First-principles data

When Bi2 Na4 O5 (P-1) is calculated with AMSET (on r2SCAN's bands), the electron drift mobility in the photodiode is 7.4 cm² V⁻¹ s⁻¹ and the hole drift mobility in the photodiode is 6.5 cm² V⁻¹ s⁻¹.
We ran AMSET (on HSE06's bands) on LaPtBr (P-3m1) (wavelength: 530, thickness: 600, diameter: 10, bias: 0.5, gap: HSE06, bands: hse06) and found that its electron drift mobility in the photodiode is 1.7 cm² V⁻¹ s⁻¹ and its hole drift mobility in the photodiode is 1.9 cm² V⁻¹ s⁻¹.
We ran AMSET (on r2SCAN's bands) on wurtsalt ZnZrN2 and found that its electron drift mobility in the photodiode is 30.4 cm² V⁻¹ s⁻¹ and its hole drift mobility in the photodiode is 120.3 cm² V⁻¹ s⁻¹.
We ran AMSET (on HSE06's bands) on Ga2 Ge1 N4 Zn1 (I-42m) and found that its electron drift mobility in the photodiode is 1327.6 cm² V⁻¹ s⁻¹ and its hole drift mobility in the photodiode is 126.3 cm² V⁻¹ s⁻¹.
When B2 Ba3 N4 (P212121) is calculated with AMSET (on r2SCAN's bands), the electron drift mobility in the photodiode is 5.9 cm² V⁻¹ s⁻¹ and the hole drift mobility in the photodiode is 0.6 cm² V⁻¹ s⁻¹.
When GeO2 (Fdd2) is calculated with AMSET (on r2SCAN's bands), the electron drift mobility in the photodiode is 51.4 cm² V⁻¹ s⁻¹ and the hole drift mobility in the photodiode is 0.9 cm² V⁻¹ s⁻¹.
When Ga1 Ge1 O3 (Cc) (wavelength: 193, thickness: 2000, diameter: 50, bias: 3, gap: HSE06, bands: semilocal) is calculated with AMSET (on r2SCAN's bands), the electron drift mobility in the photodiode is 5.3 cm² V⁻¹ s⁻¹ and the hole drift mobility in the photodiode is 1.2 cm² V⁻¹ s⁻¹.
When SrP2 (P21/c) is calculated with AMSET (on HSE06's bands), the electron drift mobility in the photodiode is 47.9 cm² V⁻¹ s⁻¹ and the hole drift mobility in the photodiode is 19.4 cm² V⁻¹ s⁻¹.